Computed values

compound & system & functional & remark & IR intensity per cell from the dynamic dipole normal to the surface [km/mol] \\
\hline
α-cristobalite SiO$_{2}$(101) surface with 4.9 single silanol groups per nm² & band of the Si-O stretch of OH bonded to Si (the lower in wavenumber of 2 such; one mode per cell) at the reacting site after the step Zn-O-H* + HfCl4 → Zn-O-HfCl3* + HCl (earlier: ZnMe2 binds at O-H and loses Me as CH4, then H2O replaces the grafted group's Me with OH, releasing CH4), supercell cross-section 1.6 nm² & rev-vdW-DF2 & not checked against measurements; the product may have lower forms & 17 \\